Computed values

MgZnTe2 (Pmc21) by CHGNet 0.3.0 (machine-learned potential) => volume per atom 32 Å^3/atom